Calculations on InAl2Bi3 [P3m1] with r²SCAN yield a bulk modulus of 41 GPa.
Calculations on RhNi2 [P-3m1] with PET-OMat-S (machine-learned potential) yield a bulk modulus of 211 GPa.